trigonal SnSeTe (space group P3m1, #156), ε_[1-100] = -0.75%, uniaxial | LDA | average DOS within approximately ±0.2 eV of the Fermi level: 0.480 states/eV per atom | average band velocity magnitude at EF: 7.052 10⁵ m/s | elastic strain energy: 0.243 meV/atom | axial stress under uniaxial loading (tensile positive): -0.388 GPa